Simulation summary

r²SCAN+rVV10 predicts that the etch step CF3I(g) → CF3 (on 1 O) + I (on 1 Al), with the surface's O-Al and O-Al formed (CF3I breaking its C-I bond) on clean alpha-Al2O3 (0001) (A_cell = 1.37 nm²) (remark: the saddle may be that of another motion) has a scissile I–C bond length in the transition structure of 3.76 angstrom.